When perovskite-type PbTiO3 in which zirconium replaces 1 of the titanium atoms in 8 formula units (monodomain P4mm crystal, stress-free lattice, a ≤ b ≤ c in the pseudocubic frame, fixed-strain values at 0 K) is calculated with PBEsol (remark: the same calculation in r2SCAN+rVV10 missed its lab check; functionals give different forms of the perovskite cell; the cell is polar, so this may be a frozen ferroelectric's response), the average total (electronic + ionic) dielectric constant is 85.2, the static relative permittivity along the a axis is 116, the εb(0) is 116 and the static permittivity parallel to the c axis is 24.0.